DFT results

AgInHfS$_4$ (Imma), free carriers (electrons); HSE06 with spin–orbit coupling; S at carrier concentration 1e+18 cm⁻³ and T = 900 K: -530 uV/K; S at carrier concentration 1e+19 cm⁻³ and T = 900 K: -335 uV/K; S at carrier concentration 1e+20 cm⁻³ and T = 900 K: -166 uV/K; S at carrier concentration 1e+21 cm⁻³ and T = 900 K: -93 uV/K
metamunirite (sodium vanadium trioxide), valence-band holes; r2SCAN with spin–orbit coupling (remark: The holes are so heavy that they may hop rather than move in bands, which the calculation assumes); S at carrier concentration 1e+18 cm⁻³ and T = 900 K: 929 uV/K; S at carrier concentration 1e+19 cm⁻³ and T = 900 K: 731 uV/K; S at carrier concentration 1e+20 cm⁻³ and T = 900 K: 532 uV/K; S at carrier concentration 1e+21 cm⁻³ and T = 900 K: 334 uV/K
tripotassium hydrogen diselenate (C2/c), valence-band holes; HSE06 with spin–orbit coupling; S at carrier concentration 1e+18 cm⁻³ and T = 900 K: 820 uV/K; S at carrier concentration 1e+19 cm⁻³ and T = 900 K: 621 uV/K; S at carrier concentration 1e+20 cm⁻³ and T = 900 K: 423 uV/K; S at carrier concentration 1e+21 cm⁻³ and T = 900 K: 227 uV/K
chromium difluoride dioxide (P2$_1$/c), free carriers (electrons); r2SCAN with spin–orbit coupling (remark: The electrons are so heavy that they may hop rather than move in bands, which the calculation assumes); S at carrier concentration 1e+18 cm⁻³ and T = 900 K: -876 uV/K; S at carrier concentration 1e+19 cm⁻³ and T = 900 K: -677 uV/K; S at carrier concentration 1e+20 cm⁻³ and T = 900 K: -479 uV/K; S at carrier concentration 1e+21 cm⁻³ and T = 900 K: -280 uV/K
Hg$_3$BeS$_4$ (I$\bar{4}$2m), free carriers (electrons); r2SCAN with spin–orbit coupling (remark: The undoped crystal's own electrons and holes change the coefficient by 10 μV/K or more up to 10¹⁸ per cm³ at 900 K, and the second set's often at heavier doping and lower temperature too. Those values hang on the gap, and on giving electrons and holes the same relaxation time. r2SCAN usually makes a gap too narrow. HSE06 gives these bands a gap of 1.38 eV); S at carrier concentration 1e+18 cm⁻³ and T = 900 K: -352 uV/K; S at carrier concentration 1e+19 cm⁻³ and T = 900 K: -191 uV/K; S at carrier concentration 1e+20 cm⁻³ and T = 900 K: -72 uV/K
Pb$_2$VO$_2$F$_5$ (P$\bar{1}$), free carriers (electrons); HSE06 with spin–orbit coupling; S at carrier concentration 1e+18 cm⁻³ and T = 900 K: -780 uV/K; S at carrier concentration 1e+19 cm⁻³ and T = 900 K: -582 uV/K; S at carrier concentration 1e+20 cm⁻³ and T = 900 K: -383 uV/K; S at carrier concentration 1e+21 cm⁻³ and T = 900 K: -185 uV/K
Sr$_3$Ga$_2$N$_4$ (C2/c), free carriers (electrons); r2SCAN with spin–orbit coupling; S at carrier concentration 1e+18 cm⁻³ and T = 900 K: -469 uV/K; S at carrier concentration 1e+19 cm⁻³ and T = 900 K: -276 uV/K; S at carrier concentration 1e+20 cm⁻³ and T = 900 K: -122 uV/K
α-sodium disulphide, free carriers (electrons); r2SCAN with spin–orbit coupling (remark: The undoped crystal's own electrons and holes change the coefficient by 10 μV/K or more up to 10¹⁸ per cm³ at 900 K, and the second set's often at heavier doping and lower temperature too. Those values hang on the gap, and on giving electrons and holes the same relaxation time. r2SCAN usually makes a gap too narrow. HSE06 gives these bands a gap of 1.89 eV); S at carrier concentration 1e+18 cm⁻³ and T = 900 K: -703 uV/K; S at carrier concentration 1e+19 cm⁻³ and T = 900 K: -520 uV/K; S at carrier concentration 1e+20 cm⁻³ and T = 900 K: -327 uV/K; S at carrier concentration 1e+21 cm⁻³ and T = 900 K: -152 uV/K
CsPO3 (Pnma), holes; r2SCAN with spin–orbit coupling (remark: The holes are so heavy that they may hop rather than move in bands, which the calculation assumes); S at carrier concentration 1e+18 cm⁻³ and T = 900 K: 844 uV/K; S at carrier concentration 1e+19 cm⁻³ and T = 900 K: 646 uV/K; S at carrier concentration 1e+20 cm⁻³ and T = 900 K: 447 uV/K; S at carrier concentration 1e+21 cm⁻³ and T = 900 K: 248 uV/K
SnGeO$_3$ (P2$_1$/c), valence-band holes; r2SCAN with spin–orbit coupling; S at carrier concentration 1e+18 cm⁻³ and T = 900 K: 709 uV/K; S at carrier concentration 1e+19 cm⁻³ and T = 900 K: 511 uV/K; S at carrier concentration 1e+20 cm⁻³ and T = 900 K: 314 uV/K; S at carrier concentration 1e+21 cm⁻³ and T = 900 K: 127 uV/K
Rb$_2$KRhF$_6$ (Fm$\bar{3}$m), valence-band holes; HSE06 with spin–orbit coupling (remark: The holes are so heavy that they may hop rather than move in bands, which the calculation assumes); S at carrier concentration 1e+18 cm⁻³ and T = 900 K: 854 uV/K; S at carrier concentration 1e+19 cm⁻³ and T = 900 K: 656 uV/K; S at carrier concentration 1e+20 cm⁻³ and T = 900 K: 458 uV/K; S at carrier concentration 1e+21 cm⁻³ and T = 900 K: 258 uV/K
ScIr$_3$Si$_7$ (R$\bar{3}$c), valence-band holes; r2SCAN with spin–orbit coupling (remark: The undoped crystal's own electrons and holes change the coefficient by 10 μV/K or more up to 10²⁰ per cm³ at 300 K, up to 10²⁰ at 600 K and up to 10²⁰ at 900 K, and the second set's often at heavier doping and lower temperature too. Those values, of which some even have their sign reversed, hang on the overlap, and on giving electrons and holes the same relaxation time. HSE06 gives these bands no gap); S at carrier concentration 1e+18 cm⁻³ and T = 900 K: -18 uV/K; S at carrier concentration 1e+19 cm⁻³ and T = 900 K: -16 uV/K; S at carrier concentration 1e+20 cm⁻³ and T = 900 K: 7 uV/K; S at carrier concentration 1e+21 cm⁻³ and T = 900 K: 57 uV/K